Calculated properties

Q: What does DFT-PBEsol give for GaSbSTe₂ (Imm2, orthorhombic)?
A: The DOS within ~0.4 eV of EF is 0.352 states/eV per atom.

Q: What does DFT-PBEsol give for the FeMnSSe (112̄0) surface (R3m, rhombohedral) (7.0 Å film) (remark: doubtful)?
A: The theoretical band gap Eg is 0.00 eV.

Task: estimate the DFT-PBEsol result for cesium manganese mercury fluoride (Cs₂MnHgF₆) (Fm3̄m, cubic).
Answer: maximum local spin moment 2.454 Bohr magnetons

Q: What does PET-OMAD-S (machine-learned potential) give for Hf₃TiC₂N₂ (P4mm, tetragonal)?
A: The Hill-averaged shear modulus GH is 167.8 GPa, the aggregate Young's modulus Y (VRH) is 409.4 GPa, the single-crystal elastic constant C11 is 458.7 GPa, the single-crystal elastic constant C12 is 176.1 GPa, the single-crystal elastic constant C13 is 93.08 GPa and the single-crystal elastic constant C33 is 554.2 GPa.

Q: What does DFT-PBE give for GaScAlBN₄ (Aem2, orthorhombic)?
A: The formation energy per atom is -0.96 eV per atom.

Task: estimate the PBE+D3(BJ) result for an isolated sheet of rhombohedral BiI₃ (R3̄, rhombohedral) (3 layers).
Answer: E_vac − E_CBM 3.94 eV

Task: estimate the PET-OMat-S (machine-learned potential) result for IrCo₂Ga₃ intermetallic (P4/mmm, tetragonal).
Answer: single-crystal elastic constant C44 82.91 GPa, ν (Hill average) 0.331, longitudinal sound velocity vl (polycrystalline) 4.938 km/s, transverse acoustic velocity vT in polycrystalline form 2.483 km/s and Debye temperature derived from elastic moduli 354.7 K

Q: What does PW91 give for the (1 1 1) face of Au₃Cd intermetallic (Pm3̄m, cubic) (7.3 Å film) (remark: doubtful)?
A: The DOS within ~0.2 eV of EF is 0.230 states/eV per atom.

Task: estimate the DFT-PBEsol result for Tl2SrPbI6 (C2/m).
Answer: volume 40.4 Å^3/atom

Q: What does DFT-r2SCAN give for yttrium oxide (Y₂O₃) (Pccn, orthorhombic)?
A: The theoretical direct band gap is 3.662 eV.
Experimentally, Y2O3 (Ia-3) has a band gap of 5.6 eV (approximate).

Q: What does PET-OMat-S (machine-learned potential) give for the alpha-Hf (101̄0) surface (8.2 Å film)?
A: The surface formation energy is 1.95 J m⁻².

Q: What does DFT (LDA) give for the neutral Si vacancy (site 2 of 7) in Ta₂W₂GeSi₇ (Imm2, orthorhombic) (24-atom cell, from the pure elements) (remark: doubtful: it includes the strain energy of another functional's geometry)?
A: The E_f is 3.49 eV.

Q: What does DFT-PBEsol give for titanium chromium nitride (Ti₂CrN₃) (Immm, orthorhombic)?
A: The volume is 9.0 Å^3/atom.

Task: estimate the revPBE result for a (110) thin film of gallium arsenide (GaAs) (about 8 Å thick, with Sb for the outermost As).
Answer: IP 3.97 eV

Q: What does mBJ give for lanthanum yttrium aluminum oxide (LaY₅Al₂O₁₂) (Cm, monoclinic)?
A: The theoretical band gap Eg is 5.47 eV.

Q: What does DFT-r2SCAN give for Mn substituting for Cd in cadmium sulfide (CdS) (I4̄m2, tetragonal) (under +2% of biaxial strain in the (001) plane, 25% Mn)?
A: The net magnetic moment of the simulation cell (spin only) is 5 Bohr magnetons and the maximum local spin moment is 4.384 Bohr magnetons.